- Cu16GaAl15Se16S16 [C2]: r²SCANh volume 19.9 Å³ per atom
- Nb3O (niobium oxide) [R-3c]: r²SCAN+rVV10 volume 14.8 Å³ per atom
- kagome CoSn: r²SCAN volume 17.1 Å³ per atom
- Cs1 O6 Sb1 Te1 [Imma]: r²SCAN volume 14.9 Å³ per atom